{"formula": "ZrSnPt3Se10", "sg": "P3m1", "case": "+1.6% biaxial strain in the (0001) plane", "xc": "GFN1-xTB (tight binding)", "remark": "doubtful: it relaxed to a cell whose proportions differ from the given one's by over 8%", "computed band gap [eV]": 0.00}